DFT results

[r2SCAN] orthorhombic Al3W3Nb2TaTi3 in #44: E_mix (ref. TiNbWAl and TiTaWAl, both F-43m) = -0.137 meV atom⁻¹